DFT results

adsorbed SiSiSi on Ru(0001) / r²SCAN+rVV10//rev-vdW-DF2 (remark: the same calculation in rev-vdW-DF2 missed its lab check; an adsorbate's atoms are at most weakly bonded to each other; some starts fell apart, so it may be short-lived) / formation energy w.r.t. SiH4(g) + H2(g): -3.58 eV